DFT (PBEsol) gives the N_O defect (site 3 of 3) in a sheet of SbAsO4 (substituted fraction x = 1/16) a CBM depth below vacuum of 5.8 eV.

PBE0@PBE predicts that the (11-20) surface of PbSnSTe in R3m (4.4 Å film) has a CBM depth below vacuum of 3.0 eV.